1. Sc3InAlN5 (scandium indium aluminum nitride) (Cm, no. 8): DFT (PBE) electron band mass 0.46 mₑ
2. Sc2InAl2N5 (scandium indium aluminum nitride) (R3m, no. 160): r2SCAN meta-GGA electron band mass 0.52 mₑ
3. Ge1 O8 Si2 Sn1 (P1, no. 1): DFT (PBE) electron band mass 0.63 mₑ
4. Ga3AlN4 (Pm): optB86b-vdW electron band mass 0.21 mₑ